Calculated properties

When a C atom (in C3H9Si; bonded to 3 H and Si; one of 3 alike) of the adsorbed product of the step O-H* + SiMe3(NMe2) → O-SiMe3* + HNMe2 on α-quartz SiO2(10-10) with 7.6 vicinal silanols per nm² (surface coverage 0.76 nm⁻²) is calculated with r²SCAN+rVV10 (remark: the product may have lower forms), the bond length C-H is 1.09 Å, the bond length C-Si is 1.85 Å and the height above the adsorbate-free surface's top heavy atom is 1.8 Å.
When the CH<sub>2</sub>CHCH<sub>2</sub>* + O* → CH<sub>2</sub>CCH<sub>2</sub>* + OH* step on the (0001) surface of Ru is calculated with r²SCAN+rVV10//rev-vdW-DF2 (remark: the same calculation in rev-vdW-DF2 missed its lab check), the activation barrier from the separately adsorbed reactants is 1.65 eV.
We ran r²SCAN+rVV10 on bis(dimethylamino)dimethylsilane adsorbed on TiN(111) terminated by a full O overlayer where the next N plane would sit, with one H per three O (slab cell with a surface area of 0.93 nm²) and found that its change in the cell's dipole moment on adsorption (positive if its positive end points outward) is 0.32 e Å, its change in work function on adsorption is -0.64 eV, its zero-point correction to the adsorption energy is 0.02 eV and its harmonic entropy of adsorption (250 °C, 1 bar) is -205 J/(mol K).
When an O atom (bonded to 2 In, 1 Ga and 1 Zn at 1.95 to 2.14 Å) in amorphous multicomponent oxide with In, Ga and Zn cations in a mole ratio of 2:1:2 (defect-free, melt-quenched sample 4) is calculated with r²SCAN with semicore states (remark: such values missed their lab check; a learned potential made the glass; the sign means little, as η is near 1), the quadrupole coupling C_Q of ¹⁷O is 1.30 MHz.
When an O interstitial defect (O<sub>i</sub>) in ScAl (Pm-3m) (lowest-energy site, O coordinated by 2 Al and 4 Sc) is calculated with r2SCAN, the Bader charge of O is -1.77 e and the Bader volume of O is 12.4 Å³.
We ran RPBE on rescaled r²SCAN geometries on the bound S–vacancy pair, with the vacancy on the Ru site, in RuAl (Pm-3m) (S with 7 Ru and 4 Al neighbors, one Al leaving its site to form the antisite Al_Ru, incl. vacancy formation, μ_S from H<sub>2</sub>S consumed and H<sub>2</sub> released, μ_Ru from pure Ru) (remark: not checked against measurements) and found that its solution energy (without zero-point energy) is 1.85 eV and its solution energy (with zero-point energy from r2SCAN) is 1.77 eV.
When an O atom (bonded to 3 In; 3.42 Å from the defect) at an O vacancy holding one H (charge +1; as H on metal; the missing O was bonded to 3 In and 1 Zn; nearest metals Zn at 1.8 Å, In at 2.1 Å, In at 2.4 Å, In at 2.5 Å and Ga at 3.6 Å) in amorphous InGaZnO<sub>4</sub> is calculated with LAK on r²SCAN geometries (remark: such values missed their lab check; a learned potential made the glass), the quadrupole coupling C_Q of ¹⁷O is 4.24 MHz.
We ran HSE06-D3(BJ)//r²SCAN+rVV10 on tetrakis(tert-butoxo)hafnium adsorbed on AlN(0001), with NH2 on three in four of the top Al atoms and NH3 on the rest (1.00 nm² cell) (remark: not checked against measurements; crowded by its periodic images; the polar slab has an unscreened field) and found that its molecular adsorption energy (negative if bound) is -1.16 eV.
We ran r2SCAN on the 8 non-hydroxyl O atoms (those within 4 Å of the defect) at interstitial H (charge -1; as a hydroxyl; nearest metals Zn at 2.4 Å, Zn at 2.4 Å, In at 2.6 Å, In at 2.7 Å and In at 2.9 Å) in amorphous In-Ga-Zn oxide (In:Ga:Zn = 3:1:2) (remark: not checked against measurements; a learned potential made the glass; the structure isn't a minimum in HSE06; it may ionize in a larger cell; metals trap two of the electrons, and in HSE06 such forms are almost never as stable as charge +1; includes a lasting rearrangement of the glass; without the cell's charged background, about 0.2 eV higher per unit of positive charge) and found that its mean initial-state O 1s binding-energy shift (relative to the same atoms without the defect) is -0.35 eV.
We ran r²SCAN-D4/SMD//B3LYP-D4 on Ge-H bond cleavage in GeH<sub>2</sub>(SiH<sub>3</sub>)-H (SiGe cluster model) by aqueous HF (1 M etchant, +3 explicit H2O, direct reaction, no adduct formed) (remark: this method missed its lab check) and found that its Gibbs energy of the reactant complex relative to the separated reactants (25 °C) is 29.3 kJ/mol, its Gibbs energy of the transition state relative to the separated reactants (Ge-F forms, Ge-H breaks and 4 H transfers, 25 °C) is 130.1 kJ/mol and its Gibbs energy of the product complex relative to the separated reactants (25 °C) is 21.2 kJ/mol.
We ran ωB97M-V//ωB97X-D3(BJ) on gaseous SiClBrI2 (name: bromochlorodiiodosilane) and found that its change in the cation's energy on relaxing from the neutral's geometry (the cation is rearranged) is -0.49 eV and its change in the anion's energy on relaxing from the neutral's geometry is -1.17 eV.
When tetragonal (P42/nmc) ZrO2 with Bi on 6.25% of the cation sites and compensating vacancies on 1.56% of the O sites (stress-free, one quasi-random Zr30Bi2O63 cell) is calculated with r²SCAN+rVV10, the mean Born effective charge of Bi is 4.58 e, the mean Born effective charge of Zr is 5.46 e and the mean Born effective charge of O is -2.74 e.